DFT results

## KSrSbO3 (R3m), wavelength: 1064
at 1064 nm, r2SCAN carried to HSE06's gap by Miller's rule results
largest phase-matchable effective SHG coefficient at 1064 nm: 0.00 pm/V
squared phase-matched non-linear coefficient over refractive index cubed at 1064 nm: 0.00 pm²/V²
powder d<sub>eff</sub> (λ = 1064 nm): 2.21 pm/V
max. d<sub>SHG</sub> (all polarizations parallel, λ = 1064 nm): 3.40 pm/V

## orthorhombic Rb<sub>2</sub>ZnGeO<sub>4</sub> (Cmc2<sub>1</sub>), wavelength: 1064
at 1064 nm, r2SCAN carried to HSE06's gap by Miller's rule results
largest phase-matchable effective SHG coefficient at 1064 nm: 0.55 pm/V
squared phase-matched non-linear coefficient over refractive index cubed at 1064 nm: 0.07 pm²/V²
powder d<sub>eff</sub> (λ = 1064 nm): 0.52 pm/V
max. d<sub>SHG</sub> (all polarizations parallel, λ = 1064 nm): 0.77 pm/V

## ferroelectric LiNbO3 (R3c), wavelength: 1064
at 1064 nm, r2SCAN carried to HSE06's gap by Miller's rule results
largest phase-matchable effective SHG coefficient at 1064 nm: 0.00 pm/V
squared phase-matched non-linear coefficient over refractive index cubed at 1064 nm: 0.00 pm²/V²
powder d<sub>eff</sub> (λ = 1064 nm): 10.50 pm/V
max. d<sub>SHG</sub> (all polarizations parallel, λ = 1064 nm): 18.26 pm/V

## hexagonal RbAgThF<sub>6</sub> (P-6), wavelength: 1064
at 1064 nm, r2SCAN carried to HSE06's gap by Miller's rule results
largest phase-matchable effective SHG coefficient at 1064 nm: 0.31 pm/V
squared phase-matched non-linear coefficient over refractive index cubed at 1064 nm: 0.03 pm²/V²
powder d<sub>eff</sub> (λ = 1064 nm): 0.39 pm/V
max. d<sub>SHG</sub> (all polarizations parallel, λ = 1064 nm): 0.57 pm/V

## monoclinic PbSn(OH)<sub>4</sub> (C2), wavelength: 1064
at 1064 nm, r2SCAN carried to HSE06's gap by Miller's rule results
largest phase-matchable effective SHG coefficient at 1064 nm: 3.59 pm/V
squared phase-matched non-linear coefficient over refractive index cubed at 1064 nm: 1.72 pm²/V²
powder d<sub>eff</sub> (λ = 1064 nm): 5.30 pm/V
max. d<sub>SHG</sub> (all polarizations parallel, λ = 1064 nm): 8.57 pm/V

## orthorhombic CaPbTi<sub>2</sub>O<sub>6</sub> (Pmm2), wavelength: 1064
at 1064 nm, r2SCAN carried to HSE06's gap by Miller's rule results
largest phase-matchable effective SHG coefficient at 1064 nm: 11.32 pm/V
squared phase-matched non-linear coefficient over refractive index cubed at 1064 nm: 12.72 pm²/V²
powder d<sub>eff</sub> (λ = 1064 nm): 10.65 pm/V
max. d<sub>SHG</sub> (all polarizations parallel, λ = 1064 nm): 13.32 pm/V